Calculated properties

| Formula | Space group | Case | Method | Remark | Result |
|---|---|---|---|---|---|
| Hf3Y4 | I4/mmm, no. 139 | +3% biaxial strain in the (001) plane | GGA-PBEsol | doubtful: the average over energy may be far from the value at the Fermi level itself, and can even change the other way | DOS within ~0.2 eV of EF 1.590 states/eV per atom |
| CoHfInTi | P4mm, no. 99 | - | DFT-LDA | - | DOS within ~0.2 eV of EF 1.232 states/eV per atom; mean magnitude of the group velocity on the Fermi surface 1.918 10⁵ m/s; maximum site-projected spin moment 0.000 μB |
| BaIrO2 | Cmcm | - | rVV10+SOC | - | DOS within ~0.2 eV of EF 0.407 states/eV per atom |
| AlB2-type TiB2 | P6/mmm | - | TM | - | DOS within ~0.2 eV of EF 0.136 states/eV per atom |